trigonal TiMoSeS [P3m1], +1.5% axial strain along [11-20] at fixed cross-section / LDA / electronic density of states near the Fermi level (within about 0.2 eV) 0.688 states/eV per atom / average vF 3.801 10⁵ m/s / energy difference ΔE with respect to the unstrained lattice 2.709 meV atom⁻¹ / uniaxial tensile stress (negative in compression) 3.704 GPa
trigonal Ga₂AlNAs₂ [P3m1] / GGA-PBE / electronic density of states near the Fermi level (within about 0.2 eV) 0.104 states/eV per atom